Calculated properties

formula & symmetry & system & theory & remark & result \\
\hline
lithium copper fluoride Li$_{2}$CuF$_{4}$ & P2$_{1}$/c, monoclinic & - & DFT-r2SCAN & doubtful & harmonic average of the effective mass of holes over crystal directions 5.554 m_e \\
WMo$_{3}$S$_{3}$Se$_{5}$ & P3m1, trigonal & +2.4% biaxial strain in the (0001) plane & GFN1-xTB (tight binding) & - & harmonic average of the effective mass of holes over crystal directions 1.193 m_e; strain energy 11.52 meV atom⁻¹; average in-plane normal stress (+ tensile, − compressive) 3.918 GPa \\